Calculated properties

r2SCAN+rVV10 on r2SCAN geometries predicts that the recoil ejection of In from the surface of bare In0.5Ga0.5As(110) surface (kick 25° from the outward normal at a random open azimuth to the In atom, which has 3 In-As bonds to the surface and lies 0.71 Å below the highest atom, 1.46 nm² cell at 0 K) (remark: not checked against measurements) has a rigid dissociation energy for loss of neutral In (no atoms relaxed) of 5.56 eV. r2SCAN predicts that the recoil ejection of HfF from the surface of amorphous HfO2 surface with 6.7 nm⁻² OH, modified by OH→F replacement at 6.7 nm⁻² (kick along the outward normal to the group HfF as a whole with ligands that it shared with its neighbours, which has 4 Hf-O, 2 Hf-F and 1 F-Hf bonds to the surface and whose Hf lies 3.49 Å below the highest atom, 1.19 nm² cell at 0 K) (remark: not checked against measurements; a learned potential made the glass) has an energy cost of removing a neutral HfF group with both fragment and surface held rigid of 21.75 eV. RPBE on r2SCAN geometries predicts that the recoil ejection of S from the surface of initially bare Mo(100), then modified (added S: 7.6 per nm²) (kick along the outward normal to the S atom, which has 5 S-Mo bonds to the surface and is outermost, 0.79 nm² cell at 0 K) (remark: the same calculation in r2SCAN missed its lab check on differences between elements' cohesive energies) has a rigid dissociation energy for loss of neutral S (no atoms relaxed) of 4.97 eV. r2SCAN predicts that the recoil ejection of H from the surface of Si(110), with one H on each top Si atom, then modified (added HF: 4.8 per nm²) (kick along the outward normal to the H atom, which has 1 H-Si bond to the surface and lies 0.05 Å below the highest atom, 1.25 nm² cell at 0 K) (remark: this method missed its lab check on differences between elements' cohesive energies) has a rigid dissociation energy for loss of neutral H (no atoms relaxed) of 3.82 eV. PBEsol on r2SCAN geometries gives the recoil ejection of W from the surface of initially bare W(110), then modified (added H: 7.1 per nm²) (kick along the outward normal to the W atom, which has 10 W-W and 3 W-H bonds to the surface and lies 1.07 Å below the highest atom, 0.85 nm² cell at 0 K) (remark: the same calculation in r2SCAN missed its lab check on differences between elements' cohesive energies; the free atom's calculated spin isn't the real one's) a rigid dissociation energy for loss of neutral W (no atoms relaxed) of 11.55 eV. r2SCAN gives the recoil ejection of GeF3 from the surface of initially clean Ge(100)-p(2×2) (asymmetric dimers) with 15.6 F/nm² added (kick along the outward normal to the group GeF3 as a whole, which has 1 Ge-Ge bond to the surface and whose Ge lies 1.12 Å below the highest atom, 1.28 nm² cell at 0 K) (remark: this method missed its lab check on differences between elements' cohesive energies) an energy cost of removing a neutral GeF3 group with both fragment and surface held rigid of 2.85 eV. r2SCAN+rVV10 on r2SCAN geometries predicts that the recoil ejection of Mo from the surface of monolayer of MoS2, then modified (S replaced by O: 2.9 per nm²) (kick along the outward normal to the Mo atom, which has 4 Mo-S and 2 Mo-O bonds to the surface and lies 1.66 Å below the highest atom, 1.40 nm² cell at 0 K) (remark: not checked against measurements) has a rigid dissociation energy for loss of neutral Mo (no atoms relaxed) of 14.26 eV. PBEsol on r2SCAN geometries predicts that the recoil ejection of F from the surface of initially bare Al(100), then modified (added F: 18.9 per nm²) (kick along the outward normal to the F atom, which has 1 F-Al bond to the surface and lies 0.01 Å below the highest atom, 1.27 nm² cell at 0 K) (remark: the same calculation in r2SCAN missed its lab check on differences between elements' cohesive energies) has a rigid dissociation energy for loss of neutral F (no atoms relaxed) of 7.41 eV.